Relaxed structures from a DFT study of Si on C's site near the interface of SiO2 on 4H-SiC(11-20)

They can include metastable forms and reference structures, such as a clean host or a free molecule. Learned potentials proposed many of the starting structures, and made any amorphous part.

A periodic cell (C79H4O57Si107, charge +1, net moment 1 μB), relaxed in r2SCAN:
247
Lattice="10.6618 0 0 0 10.0772 0 0.455 0.5969 26.1351" pbc="T T T"
C 8.112 2.12 0.51
Si 2.814 0.164 0.605
C 2.832 2.084 0.578
Si 6.352 7.631 0.644
C 6.427 9.527 0.6
Si 8.127 0.22 0.696
Si 4.582 5.195 0.703
C 4.563 7.084 0.651
C 10.06 7.228 0.726
C 1.096 9.52 0.74
Si 1.029 2.64 0.754
Si 6.339 2.731 0.752
C 0.942 4.537 0.762
C 6.346 4.603 0.799
Si 9.93 5.359 0.764
Si 1.185 7.676 0.864
Si 5.458 0.158 2.144
Si 9.03 2.736 2.117
Si 0.134 0.18 2.202
C 5.472 2.045 2.246
C 0.128 2.063 2.249
Si 3.708 2.675 2.17
C 3.695 4.558 2.227
C 7.281 7.115 2.206
Si 3.73 7.719 2.232
Si 9.056 7.778 2.212
C 3.685 9.623 2.183
C 9.023 9.665 2.215
C 9.037 4.627 2.253
Si 1.922 5.169 2.266
Si 7.259 5.23 2.288
C 1.994 7.038 2.348
Si 2.812 0.175 3.729
Si 8.137 0.203 3.739
C 2.804 2.066 3.73
C 8.144 2.095 3.709
Si 6.391 7.739 3.742
C 1.038 9.615 3.745
C 6.367 9.622 3.713
Si 1.023 2.686 3.774
Si 6.361 2.688 3.766
C 1.027 4.567 3.801
C 6.36 4.578 3.8
Si 4.589 5.205 3.764
Si 9.92 5.218 3.786
C 4.625 7.105 3.759
C 9.926 7.12 3.766
Si 1.045 7.727 3.787
Si 0.143 0.177 5.28
Si 5.476 0.174 5.267
C 0.139 2.065 5.31
C 5.475 2.066 5.306
Si 3.696 2.688 5.277
Si 9.026 2.699 5.275
C 3.7 4.578 5.307
C 9.029 4.586 5.319
Si 1.926 5.205 5.315
Si 7.252 5.212 5.319
C 1.94 7.101 5.307
C 7.265 7.109 5.294
Si 3.716 7.73 5.282
Si 9.032 7.74 5.289
C 3.7 9.618 5.28
C 9.024 9.631 5.288
Si 2.815 0.174 6.819
Si 8.135 0.181 6.822
C 2.809 2.068 6.828
C 8.135 2.072 6.828
Si 1.03 2.692 6.839
Si 6.358 2.691 6.843
Si 4.59 5.209 6.841
Si 9.921 5.21 6.846
C 4.598 7.104 6.824
C 9.931 7.11 6.834
Si 1.041 7.734 6.797
Si 6.371 7.734 6.817
C 1.034 9.62 6.831
C 6.362 9.62 6.823
C 1.035 4.579 6.856
C 6.364 4.58 6.859
Si 10.786 0.204 8.344
C 1.936 7.101 8.332
Si 9.021 7.738 8.345
C 5.475 2.07 8.394
C 10.789 2.068 8.374
Si 3.695 2.689 8.37
Si 9.019 2.696 8.373
C 3.701 4.584 8.391
C 9.032 4.582 8.387
Si 1.92 5.193 8.394
Si 7.257 5.207 8.387
C 7.272 7.103 8.356
Si 3.723 7.732 8.351
C 3.7 9.614 8.37
C 9.025 9.622 8.373
Si 5.481 10.252 8.37
Si 0.931 7.85 9.683
C 2.804 2.056 9.903
C 8.143 2.071 9.928
Si 1.011 2.644 9.93
Si 6.368 2.694 9.937
C 1.017 4.508 9.912
C 6.38 4.581 9.938
Si 4.602 5.194 9.931
Si 9.924 5.192 9.925
C 4.666 7.096 9.86
C 9.904 7.102 9.914
Si 6.426 7.734 9.893
C 6.37 9.622 9.918
C 1.01 9.684 9.91
Si 2.818 10.255 9.904
Si 8.145 10.255 9.921
Si 3.705 2.635 11.445
Si 3.967 7.826 11.398
C 5.491 2.071 11.491
C 10.782 2.075 11.526
Si 9.016 2.695 11.479
C 3.744 4.499 11.472
C 9.047 4.589 11.476
Si 1.924 4.929 11.502
Si 7.265 5.209 11.48
Si 1.913 7.096 11.51
C 7.289 7.109 11.457
Si 9.057 7.741 11.492
C 9.014 9.623 11.474
C 3.724 9.668 11.464
Si 5.498 10.284 11.467
Si 10.779 10.264 11.506
C 2.742 2.029 12.931
C 4.674 7.037 12.934
C 8.101 2.054 13.02
C 6.386 4.578 13.04
Si 4.599 5.147 13.024
Si 9.942 5.224 13.018
Si 6.414 7.747 12.991
C 6.319 9.633 13.01
Si 2.766 10.235 13.024
Si 8.098 10.234 13.022
Si 1.004 2.68 13.121
Si 6.348 2.695 13.062
C 1.058 4.555 13.121
C 9.88 7.116 13.087
C 0.967 9.689 13.093
Si 0.932 7.842 13.283
Si 3.838 7.682 14.433
Si 3.57 2.597 14.459
Si 8.965 2.739 14.49
C 9.023 4.614 14.521
Si 7.275 5.301 14.536
C 3.716 9.523 14.507
C 8.972 9.565 14.527
C 5.357 2.042 14.583
C 3.721 4.504 14.613
C 2.061 7.209 14.649
C 7.227 7.162 14.556
Si 8.967 7.708 14.61
Si 5.448 10.224 14.606
Si 10.673 10.252 14.609
C 10.703 2.042 14.661
Si 1.979 5.314 14.655
H 8.454 9.957 15.412
H 2.86 2.085 15.646
O 4.728 7.261 15.771
O 3.062 9.506 15.836
O 5.456 2.688 15.901
O 6.423 4.999 15.893
O 0.938 5.056 15.875
O 9.675 6.927 15.912
O 0.561 9.471 15.932
O 6.179 9.467 15.867
O 8.428 2.342 16.004
Si 4.976 4.281 16.028
Si 9.993 5.315 15.973
Si 6.26 7.82 16.025
O 0.318 2.461 16.055
Si 1.8 8.428 16.062
Si 9.651 2.81 17.002
O 9.563 4.43 17.271
O 1.658 7.617 17.429
O 4.329 4.613 17.452
O 6.923 7.482 17.463
O 9.652 2.049 18.385
Si 4.536 4.268 19.015
Si 1.732 7.798 19.032
Si 7.167 8.127 18.951
O 8.615 8.872 18.98
O 5.859 9.065 19.169
O 4.008 2.787 19.288
O 3.319 8.01 19.274
O 6.106 4.327 19.367
O 0.641 8.94 19.406
O 3.688 10.412 19.639
O 3.715 5.293 19.925
O 1.381 6.479 19.904
Si 4.413 9.02 19.89
Si 9.29 2.099 19.96
Si 9.828 9.205 20.03
O 1.701 2.002 20.246
O 7.736 2.437 20.177
O 7.204 7.087 20.176
Si 3.29 1.735 20.253
O 9.663 0.649 20.515
Si 6.86 3.695 20.659
O 10.15 3.196 20.766
Si 2.452 5.692 20.845
Si 0.98 2.967 21.325
O 7.747 4.852 21.333
O 1.727 4.392 21.448
O 9.709 8.365 21.393
O 4.618 8.643 21.445
Si 7.183 6.333 21.609
O 3.707 1.777 21.81
O 5.78 3.261 21.756
O 3.027 6.603 22.059
O 5.66 6.33 22.17
Si 4.427 7.352 22.401
Si 4.995 2.204 22.666
O 1.013 2.268 22.797
O 8.11 6.976 22.767
Si 8.985 8.332 22.828
O 5.909 0.924 22.967
O 7.991 9.563 23.133
Si 7.197 0.66 23.907
O 8.088 2.021 23.915
O 4.451 7.881 23.922
O 4.543 2.885 24.047
O 10.053 3.772 24.042
O 10.143 8.27 23.963
Si 0.865 3.12 24.16
O 2.23 4.011 24.337
O 7.598 4.558 24.424
Si 8.652 3.301 24.728
Si 3.646 3.667 25.115
Si 3.979 8.354 25.374
Si 10.315 8.983 25.392
O 6.483 10.477 25.37
O 4.324 5.097 25.522
Si 7.777 5.798 25.484
O 7.459 7.423 25.455
O 0.985 9.954 25.512
O 3.886 9.993 25.472
O 9.165 10.119 25.516
O 0.764 2.446 25.636
H 6.021 2.883 25.729
O 9.386 5.656 25.666
O 2.488 7.744 25.688
H 1.923 5.529 26.026

A periodic cell (C79H4O57Si107, charge +1, net moment 1 μB), relaxed in r2SCAN:
247
Lattice="10.6618 0 0 0 10.0772 0 0.455 0.5969 26.1351" pbc="T T T"
C 8.09 2.117 0.507
Si 2.794 0.162 0.611
C 2.81 2.083 0.58
Si 6.33 7.628 0.647
C 6.405 9.523 0.602
Si 8.105 0.217 0.697
Si 4.56 5.192 0.707
C 4.541 7.081 0.658
C 10.04 7.226 0.721
C 1.077 9.519 0.744
Si 1.006 2.638 0.755
Si 6.317 2.728 0.753
C 0.92 4.534 0.76
C 6.324 4.599 0.799
Si 9.908 5.357 0.76
Si 1.165 7.674 0.864
Si 5.435 0.154 2.147
Si 9.007 2.733 2.116
Si 0.113 0.177 2.206
C 5.449 2.041 2.246
C 0.106 2.059 2.249
Si 3.686 2.672 2.174
C 3.672 4.555 2.23
C 9.014 4.623 2.247
C 7.257 7.111 2.206
Si 3.706 7.716 2.239
Si 9.032 7.775 2.206
C 3.662 9.62 2.188
C 9.001 9.662 2.212
Si 1.899 5.165 2.267
Si 7.236 5.227 2.288
C 1.971 7.035 2.347
Si 2.788 0.17 3.736
Si 8.114 0.199 3.738
C 2.783 2.062 3.734
C 8.121 2.09 3.705
Si 6.363 7.734 3.745
C 1.014 9.611 3.748
C 6.343 9.618 3.714
Si 1.001 2.683 3.776
Si 6.339 2.684 3.767
C 1.004 4.563 3.8
C 6.337 4.574 3.798
Si 4.566 5.201 3.768
Si 9.897 5.215 3.779
C 4.597 7.101 3.768
C 9.9 7.116 3.752
Si 1.019 7.722 3.787
Si 0.121 0.17 5.286
Si 5.45 0.169 5.271
C 0.119 2.06 5.312
C 5.453 2.061 5.308
Si 3.675 2.683 5.283
Si 9.006 2.694 5.27
C 3.677 4.574 5.311
C 9.006 4.579 5.309
Si 1.903 5.203 5.314
Si 7.23 5.208 5.316
C 1.907 7.097 5.307
C 7.234 7.105 5.294
Si 3.681 7.724 5.293
Si 9.005 7.735 5.271
C 3.675 9.613 5.288
C 8.999 9.627 5.283
Si 2.791 0.166 6.832
Si 8.11 0.178 6.818
C 2.793 2.062 6.838
C 8.116 2.067 6.822
Si 1.013 2.689 6.842
Si 6.341 2.685 6.842
Si 4.569 5.204 6.844
Si 9.9 5.207 6.83
C 4.56 7.099 6.839
C 9.893 7.104 6.797
Si 1.011 7.724 6.805
Si 6.325 7.727 6.818
C 1.01 9.613 6.835
C 6.335 9.615 6.825
C 1.017 4.576 6.857
C 6.343 4.573 6.856
C 1.912 7.095 8.331
Si 8.959 7.73 8.29
Si 10.768 0.196 8.353
C 5.467 2.061 8.402
C 10.777 2.065 8.38
Si 3.687 2.68 8.378
Si 9.008 2.687 8.362
C 3.693 4.574 8.399
C 9.013 4.57 8.367
Si 1.913 5.191 8.39
Si 7.237 5.204 8.378
C 7.197 7.099 8.357
Si 3.683 7.721 8.378
C 3.682 9.606 8.388
C 8.995 9.619 8.364
Si 5.462 10.242 8.378
Si 0.898 7.817 9.698
C 9.843 7.1 9.763
C 2.807 2.045 9.923
C 8.141 2.055 9.927
Si 1.015 2.639 9.93
Si 6.367 2.686 9.939
C 1.026 4.506 9.916
C 6.379 4.579 9.941
Si 4.592 5.187 9.94
Si 9.922 5.194 9.88
C 4.56 7.09 9.947
Si 6.371 7.722 9.923
C 6.352 9.608 9.934
C 0.991 9.678 9.905
Si 2.798 10.237 9.924
Si 8.132 10.239 9.92
Si 9.115 7.729 11.347
C 9.07 4.559 11.443
C 5.501 2.062 11.505
C 10.806 2.063 11.541
Si 3.718 2.628 11.46
Si 9.036 2.679 11.458
C 3.767 4.5 11.489
Si 1.963 4.932 11.495
Si 7.295 5.2 11.469
C 7.338 7.1 11.461
Si 3.808 7.781 11.531
C 3.702 9.639 11.502
C 9.031 9.607 11.489
Si 5.486 10.263 11.481
Si 10.794 10.251 11.505
Si 1.59 7.081 11.633
C 10.427 6.955 12.501
Si 10.069 5.165 12.917
C 2.784 2.006 12.961
C 8.141 2.072 13.02
C 6.433 4.591 13.044
Si 4.642 5.157 13.033
C 4.73 7.046 12.971
Si 6.481 7.761 12.99
C 6.353 9.642 13.022
Si 8.126 10.248 13.036
Si 1.064 2.663 13.124
Si 6.38 2.702 13.062
C 1.146 4.506 13.13
C 0.969 9.684 13.129
Si 2.783 10.221 13.06
Si 0.7 7.94 13.712
Si 3.615 2.602 14.477
Si 9.025 2.796 14.462
C 9.124 4.7 14.484
Si 7.364 5.342 14.508
C 7.403 7.21 14.535
Si 3.9 7.689 14.455
C 3.764 9.526 14.542
C 5.407 2.056 14.595
C 3.774 4.51 14.626
C 8.978 9.708 14.631
Si 5.493 10.238 14.613
C 10.757 2.092 14.676
Si 2.031 5.304 14.671
C 2.111 7.215 14.692
Si 10.708 10.33 14.656
Si 9.095 7.881 14.896
H 8.427 10.185 15.451
H 2.919 2.099 15.678
O 4.83 7.262 15.768
O 5.539 2.718 15.901
O 6.498 5.047 15.862
O 0.981 5.083 15.895
O 3.158 9.512 15.904
O 6.237 9.482 15.873
O 8.457 2.423 15.97
Si 5.056 4.309 16.02
Si 10.041 5.331 16.008
Si 6.35 7.84 16.021
O 0.648 9.518 15.957
O 0.353 2.497 16.08
O 9.678 6.937 16.131
Si 1.892 8.464 16.129
Si 9.666 2.828 17.006
O 9.592 4.44 17.288
O 4.414 4.648 17.445
O 7.003 7.499 17.459
O 1.689 7.637 17.468
O 9.619 2.037 18.372
Si 4.57 4.291 19.011
Si 7.211 8.126 18.963
O 8.646 8.894 18.992
Si 1.754 7.815 19.076
O 5.891 9.042 19.173
O 3.984 2.831 19.276
O 3.335 8.045 19.307
O 6.136 4.313 19.381
O 0.665 8.957 19.433
O 3.774 10.447 19.628
O 3.759 5.34 19.905
O 1.404 6.485 19.925
Si 4.452 9.037 19.909
Si 9.304 2.11 19.961
Si 9.851 9.224 20.053
Si 3.309 1.751 20.243
O 1.712 1.971 20.238
O 7.754 2.429 20.213
O 7.252 7.073 20.174
O 9.697 0.671 20.528
O 10.187 3.221 20.722
Si 6.875 3.69 20.685
Si 2.493 5.692 20.843
Si 1.004 2.961 21.307
O 1.789 4.368 21.415
O 7.765 4.846 21.352
O 9.716 8.379 21.405
O 4.645 8.659 21.462
Si 7.207 6.331 21.616
O 3.707 1.797 21.804
O 5.783 3.269 21.772
O 3.054 6.602 22.062
O 5.682 6.343 22.166
Si 4.448 7.361 22.412
Si 4.99 2.21 22.677
O 1.002 2.279 22.784
O 8.129 6.974 22.773
Si 8.985 8.34 22.838
O 5.897 0.924 22.968
O 7.978 9.562 23.129
Si 7.184 0.658 23.911
O 8.072 2.02 23.913
O 4.455 7.883 23.933
O 10.033 3.768 24.034
O 10.144 8.28 23.966
O 4.526 2.887 24.053
Si 0.847 3.122 24.156
O 2.213 4.011 24.331
O 7.578 4.556 24.422
Si 8.634 3.301 24.73
Si 3.624 3.667 25.12
Si 3.963 8.354 25.382
Si 10.299 8.987 25.399
O 6.465 10.474 25.369
O 4.302 5.098 25.524
Si 7.755 5.795 25.486
O 7.435 7.42 25.454
O 0.965 9.96 25.517
O 3.869 9.993 25.477
O 9.142 10.117 25.514
O 0.745 2.447 25.63
H 6 2.879 25.73
O 9.365 5.653 25.66
O 2.469 7.747 25.684
H 1.903 5.527 26.025

A periodic cell (C79H4O57Si107, charge +2), relaxed in r2SCAN:
247
Lattice="10.6618 0 0 0 10.0772 0 0.455 0.5969 26.1351" pbc="T T T"
C 8.119 2.122 0.517
Si 2.82 0.168 0.61
C 2.839 2.087 0.584
Si 6.357 7.633 0.648
C 6.431 9.53 0.603
Si 8.135 0.223 0.699
Si 4.588 5.197 0.707
C 4.567 7.087 0.66
C 10.065 7.23 0.737
C 1.101 9.524 0.749
Si 1.036 2.643 0.757
Si 6.347 2.734 0.755
C 0.949 4.54 0.772
C 6.353 4.605 0.805
Si 9.936 5.362 0.769
Si 1.188 7.678 0.876
Si 5.463 0.162 2.147
Si 9.034 2.739 2.122
Si 0.137 0.183 2.207
Si 3.713 2.678 2.173
C 3.701 4.562 2.235
C 7.284 7.118 2.215
Si 3.736 7.724 2.238
Si 9.059 7.781 2.217
C 3.69 9.626 2.192
C 9.027 9.667 2.225
C 5.478 2.049 2.253
C 0.135 2.065 2.257
C 9.043 4.629 2.261
Si 1.928 5.171 2.273
Si 7.263 5.232 2.292
C 1.999 7.043 2.37
Si 2.817 0.179 3.734
Si 8.139 0.207 3.743
C 2.809 2.069 3.738
C 8.148 2.098 3.717
Si 6.393 7.742 3.747
C 6.37 9.626 3.722
Si 1.027 2.689 3.78
Si 6.364 2.692 3.772
C 1.031 4.571 3.812
C 6.365 4.581 3.808
Si 4.593 5.207 3.77
Si 9.924 5.221 3.794
C 4.627 7.107 3.772
C 9.928 7.123 3.78
Si 1.044 7.734 3.801
C 1.041 9.619 3.76
Si 0.143 0.183 5.286
Si 5.478 0.179 5.272
C 0.142 2.069 5.319
C 5.478 2.069 5.314
Si 3.699 2.691 5.283
Si 9.027 2.703 5.282
C 3.703 4.581 5.316
C 9.032 4.589 5.329
Si 1.931 5.205 5.326
Si 7.253 5.215 5.326
C 1.943 7.101 5.34
C 7.264 7.113 5.305
Si 3.721 7.737 5.292
Si 9.03 7.746 5.294
C 3.702 9.622 5.29
C 9.027 9.634 5.3
Si 2.82 0.18 6.828
Si 8.132 0.188 6.826
C 2.811 2.072 6.836
C 8.136 2.077 6.836
Si 1.033 2.695 6.846
Si 6.357 2.696 6.85
Si 4.59 5.212 6.849
C 4.595 7.108 6.839
C 9.93 7.113 6.849
Si 1.027 7.748 6.815
Si 6.368 7.74 6.824
C 1.035 9.624 6.847
C 6.361 9.625 6.833
C 1.036 4.584 6.867
C 6.364 4.585 6.867
Si 9.921 5.212 6.855
Si 10.779 0.212 8.347
Si 9.005 7.747 8.344
C 5.475 2.074 8.402
C 10.789 2.071 8.382
Si 3.696 2.693 8.377
Si 9.017 2.7 8.38
C 3.702 4.587 8.4
C 9.032 4.586 8.393
Si 1.922 5.189 8.408
Si 7.256 5.211 8.393
C 1.935 7.101 8.398
C 7.269 7.106 8.363
Si 3.729 7.74 8.372
C 3.7 9.619 8.381
C 9.023 9.628 8.382
Si 5.482 10.258 8.379
Si 0.873 7.87 9.699
C 2.803 2.059 9.911
C 8.143 2.079 9.935
Si 1.011 2.647 9.936
Si 6.368 2.7 9.944
C 1.013 4.511 9.916
C 6.382 4.586 9.945
Si 4.607 5.2 9.937
Si 9.919 5.195 9.93
C 4.675 7.101 9.87
C 9.884 7.106 9.92
Si 6.424 7.739 9.9
C 6.37 9.627 9.925
C 1.007 9.687 9.929
Si 2.824 10.258 9.916
Si 8.139 10.264 9.928
Si 3.711 2.64 11.45
Si 3.97 7.824 11.416
C 5.494 2.077 11.498
C 10.78 2.087 11.53
Si 9.013 2.704 11.486
C 3.748 4.503 11.477
C 9.046 4.597 11.48
Si 1.934 4.928 11.494
Si 7.265 5.216 11.486
Si 1.94 7.097 11.517
C 7.286 7.115 11.463
Si 9.037 7.752 11.493
C 9.01 9.632 11.48
C 3.733 9.676 11.472
Si 5.5 10.29 11.475
Si 10.767 10.282 11.51
C 2.744 2.037 12.935
C 4.703 7.042 12.947
C 8.104 2.063 13.029
C 6.391 4.582 13.047
Si 4.608 5.153 13.029
Si 9.94 5.232 13.019
Si 6.424 7.751 13.003
C 6.325 9.64 13.018
Si 2.772 10.245 13.021
Si 8.098 10.246 13.029
Si 1.008 2.691 13.118
Si 6.35 2.702 13.065
C 1.059 4.569 13.112
C 9.867 7.125 13.084
C 0.964 9.704 13.088
Si 0.884 7.874 13.272
Si 3.861 7.686 14.43
Si 3.569 2.605 14.465
Si 8.967 2.754 14.498
C 9.031 4.628 14.526
Si 7.28 5.308 14.544
C 3.716 9.533 14.509
C 8.975 9.579 14.534
C 5.36 2.046 14.592
C 3.724 4.51 14.615
Si 1.986 5.313 14.638
C 2.065 7.22 14.593
C 7.233 7.169 14.569
Si 8.966 7.722 14.625
Si 5.462 10.227 14.611
Si 10.672 10.273 14.612
C 10.711 2.063 14.664
H 8.46 9.971 15.421
H 2.864 2.089 15.654
O 4.727 7.268 15.777
O 3.076 9.499 15.828
O 5.463 2.692 15.899
O 6.425 5.001 15.896
O 0.953 5.083 15.866
O 9.695 6.944 15.911
O 0.572 9.492 15.929
O 6.18 9.469 15.876
O 8.438 2.357 16.01
Si 4.976 4.288 16.039
Si 10.006 5.33 15.977
Si 6.264 7.823 16.041
O 0.328 2.477 16.051
Si 1.8 8.443 16.054
Si 9.661 2.823 17.012
O 9.583 4.445 17.272
O 1.669 7.602 17.397
O 4.33 4.613 17.459
O 6.927 7.474 17.47
O 9.667 2.058 18.388
Si 4.544 4.266 19.026
Si 1.741 7.783 19.013
Si 7.17 8.121 18.963
O 8.62 8.86 18.981
O 3.324 8.016 19.242
O 5.864 9.06 19.166
O 3.992 2.795 19.294
O 6.118 4.308 19.361
O 0.64 8.916 19.378
O 3.701 10.414 19.633
O 3.744 5.306 19.935
O 1.399 6.461 19.882
Si 4.416 9.017 19.883
Si 9.302 2.093 19.966
Si 9.838 9.192 20.025
O 7.749 2.428 20.183
O 7.202 7.082 20.186
Si 3.291 1.729 20.258
O 1.7 1.982 20.255
O 9.681 0.639 20.504
Si 6.869 3.686 20.661
O 10.158 3.19 20.776
Si 2.465 5.686 20.842
Si 0.99 2.959 21.33
O 7.747 4.847 21.34
O 1.746 4.38 21.439
O 9.723 8.361 21.394
O 4.613 8.633 21.436
Si 7.184 6.328 21.62
O 3.71 1.769 21.815
O 5.785 3.252 21.754
O 3.023 6.601 22.06
O 5.664 6.329 22.187
Si 4.425 7.349 22.402
Si 4.999 2.198 22.668
O 1.022 2.268 22.806
O 8.118 6.974 22.773
Si 8.996 8.328 22.828
O 5.913 0.918 22.974
O 8.005 9.561 23.138
Si 7.204 0.656 23.906
O 8.094 2.018 23.924
O 4.444 7.885 23.924
O 10.152 8.268 23.969
O 4.551 2.884 24.051
O 10.06 3.775 24.05
Si 0.871 3.121 24.165
O 2.234 4.014 24.348
O 7.603 4.558 24.431
Si 8.658 3.302 24.727
Si 3.654 3.668 25.115
Si 3.981 8.355 25.377
Si 10.322 8.981 25.395
O 6.491 10.477 25.376
O 4.331 5.098 25.53
Si 7.784 5.8 25.486
O 7.464 7.425 25.462
O 0.996 9.951 25.524
O 3.891 9.994 25.482
O 9.176 10.119 25.526
O 0.769 2.447 25.643
H 6.029 2.878 25.735
O 9.392 5.659 25.673
O 2.495 7.742 25.709
H 1.93 5.531 26.034

A periodic cell (C79H4O57Si107, charge +3, net moment 1 μB), relaxed in r2SCAN:
247
Lattice="10.6618 0 0 0 10.0772 0 0.455 0.5969 26.1351" pbc="T T T"
C 8.11 2.127 0.512
Si 2.848 0.2 0.595
C 2.838 2.103 0.577
C 4.558 7.093 0.649
Si 6.352 7.635 0.645
C 6.438 9.528 0.592
Si 8.128 0.238 0.701
Si 1.031 2.638 0.739
Si 6.336 2.738 0.746
Si 4.581 5.201 0.697
C 10.046 7.227 0.737
C 1.086 9.573 0.7
C 0.936 4.539 0.761
C 6.344 4.61 0.794
Si 9.916 5.339 0.77
Si 1.162 7.604 0.865
Si 5.465 0.166 2.143
Si 9.02 2.729 2.116
C 0.134 2.049 2.239
C 5.472 2.053 2.246
Si 3.709 2.685 2.173
C 3.693 4.572 2.227
C 7.272 7.113 2.212
Si 3.739 7.731 2.23
Si 9.034 7.775 2.235
C 3.683 9.631 2.178
C 9.014 9.66 2.225
Si 0.108 0.165 2.252
C 9.033 4.621 2.258
Si 1.918 5.162 2.266
Si 7.249 5.228 2.289
C 1.992 7.061 2.356
Si 2.816 0.182 3.733
C 2.806 2.071 3.732
C 8.143 2.094 3.711
C 6.361 9.624 3.716
Si 8.127 0.206 3.755
Si 1.028 2.684 3.777
Si 6.358 2.692 3.77
C 1.023 4.571 3.8
C 6.356 4.581 3.803
Si 4.585 5.21 3.77
Si 9.913 5.215 3.794
C 4.616 7.11 3.764
C 9.92 7.12 3.772
Si 1.035 7.729 3.808
Si 6.383 7.741 3.75
C 1.038 9.614 3.756
Si 0.138 0.182 5.295
Si 5.472 0.179 5.274
C 0.138 2.068 5.311
C 5.473 2.069 5.31
Si 3.697 2.693 5.284
Si 9.023 2.702 5.28
C 3.696 4.582 5.311
C 9.024 4.587 5.324
Si 1.924 5.205 5.323
Si 7.246 5.214 5.324
C 1.934 7.101 5.319
C 7.256 7.112 5.301
Si 3.71 7.735 5.291
Si 9.023 7.742 5.3
C 3.696 9.622 5.284
C 9.021 9.632 5.295
Si 2.813 0.18 6.827
Si 8.129 0.185 6.83
C 2.808 2.072 6.834
C 8.133 2.075 6.833
Si 1.029 2.695 6.844
Si 6.355 2.695 6.848
Si 4.585 5.213 6.848
C 4.589 7.109 6.835
C 9.921 7.111 6.842
Si 1.03 7.737 6.809
Si 6.36 7.739 6.825
C 1.032 9.621 6.839
C 6.357 9.624 6.829
C 1.03 4.582 6.861
C 6.359 4.584 6.863
Si 9.915 5.211 6.852
Si 10.781 0.207 8.349
Si 9.005 7.742 8.349
C 5.473 2.075 8.401
C 10.787 2.07 8.38
Si 3.694 2.694 8.377
Si 9.015 2.699 8.378
C 3.698 4.588 8.398
C 9.026 4.585 8.391
Si 1.917 5.192 8.399
Si 7.249 5.211 8.392
C 1.929 7.102 8.353
C 7.254 7.106 8.366
Si 3.715 7.739 8.364
C 3.698 9.62 8.38
C 9.02 9.625 8.38
Si 5.478 10.258 8.377
Si 0.904 7.853 9.692
C 2.803 2.062 9.912
C 8.142 2.077 9.936
Si 1.008 2.645 9.934
Si 6.367 2.702 9.942
C 1.011 4.51 9.916
C 6.376 4.588 9.945
Si 4.597 5.2 9.938
Si 9.915 5.193 9.927
C 4.643 7.103 9.886
C 9.887 7.104 9.912
Si 6.419 7.743 9.91
C 6.368 9.629 9.928
C 1.009 9.685 9.92
Si 2.819 10.261 9.913
Si 8.144 10.262 9.927
Si 3.98 7.849 11.445
C 5.493 2.083 11.5
C 10.784 2.08 11.534
Si 3.705 2.644 11.452
Si 9.015 2.7 11.486
C 3.742 4.515 11.482
C 9.047 4.593 11.481
Si 1.913 4.925 11.501
Si 7.265 5.214 11.487
Si 1.921 7.098 11.51
C 7.29 7.114 11.467
Si 9.056 7.75 11.487
C 9.017 9.628 11.48
C 3.732 9.683 11.48
Si 5.506 10.297 11.477
Si 10.778 10.271 11.506
C 2.751 2.04 12.943
C 8.105 2.058 13.03
C 6.391 4.582 13.049
Si 4.607 5.155 13.036
Si 9.948 5.219 13.021
C 4.69 7.045 12.959
Si 6.432 7.755 13.005
C 6.328 9.64 13.02
Si 8.106 10.241 13.029
Si 2.784 10.252 13.038
Si 1.012 2.686 13.123
Si 6.351 2.703 13.065
C 1.064 4.562 13.124
C 9.913 7.115 13.069
C 0.985 9.692 13.088
Si 0.937 7.869 13.335
Si 3.574 2.609 14.473
Si 8.967 2.745 14.499
C 9.036 4.62 14.528
Si 7.287 5.302 14.545
Si 3.874 7.691 14.463
C 3.727 9.535 14.53
C 8.988 9.569 14.53
C 5.368 2.047 14.604
C 3.733 4.511 14.622
C 2.083 7.218 14.646
C 7.253 7.162 14.56
Si 8.989 7.714 14.623
Si 5.475 10.229 14.624
Si 10.681 10.263 14.62
C 10.717 2.056 14.665
Si 1.994 5.31 14.659
H 8.474 9.953 15.421
H 2.87 2.093 15.662
O 4.757 7.267 15.792
O 5.478 2.697 15.9
O 6.435 5.004 15.9
O 0.956 5.066 15.879
O 9.709 6.934 15.908
O 0.582 9.487 15.936
O 3.089 9.512 15.854
O 6.207 9.468 15.877
O 8.441 2.342 16.009
O 0.331 2.468 16.047
Si 4.985 4.294 16.045
Si 10.011 5.317 15.984
Si 6.293 7.823 16.049
Si 1.819 8.451 16.089
Si 9.661 2.808 17.014
O 9.581 4.429 17.274
O 1.669 7.611 17.427
O 4.334 4.619 17.461
O 6.962 7.476 17.473
O 9.67 2.038 18.388
Si 4.547 4.266 19.027
Si 1.747 7.792 19.041
Si 7.187 8.128 18.967
O 8.633 8.873 18.989
O 5.871 9.058 19.161
O 4.021 2.782 19.281
O 3.334 8.003 19.264
O 6.119 4.329 19.368
O 0.658 8.938 19.403
O 3.697 10.406 19.634
O 3.727 5.288 19.939
O 1.392 6.472 19.907
Si 4.426 9.016 19.884
Si 9.3 2.095 19.965
Si 9.849 9.207 20.034
Si 3.296 1.731 20.242
O 1.708 2.004 20.235
O 7.746 2.433 20.175
O 7.219 7.093 20.195
O 9.681 0.649 20.525
Si 6.873 3.693 20.657
O 10.158 3.199 20.765
Si 2.46 5.686 20.852
Si 0.989 2.966 21.315
O 7.757 4.847 21.342
O 9.732 8.367 21.401
O 4.632 8.637 21.439
O 1.735 4.389 21.46
Si 7.194 6.327 21.619
O 3.704 1.779 21.804
O 5.792 3.259 21.756
O 3.034 6.6 22.066
O 5.675 6.328 22.191
Si 4.436 7.348 22.394
Si 4.994 2.204 22.653
O 1.015 2.266 22.793
O 8.125 6.971 22.781
Si 8.993 8.328 22.821
O 5.903 0.918 22.962
O 8.01 9.56 23.157
Si 7.19 0.661 23.891
O 8.088 2.017 23.919
O 4.448 7.886 23.92
O 4.544 2.881 24.043
O 10.155 8.267 23.972
Si 0.868 3.127 24.144
O 10.056 3.78 24.054
O 2.225 4.025 24.343
O 7.597 4.559 24.424
Si 8.65 3.303 24.715
Si 3.651 3.68 25.096
Si 3.988 8.361 25.365
Si 10.271 8.946 25.406
O 6.489 10.473 25.366
O 4.321 5.109 25.519
Si 7.773 5.805 25.473
O 7.468 7.436 25.46
O 3.874 10.001 25.469
O 9.228 10.162 25.532
O 0.779 2.431 25.62
O 1.015 9.93 25.572
H 6.02 2.881 25.725
O 9.385 5.675 25.661
O 2.477 7.769 25.684
H 1.912 5.52 26.015
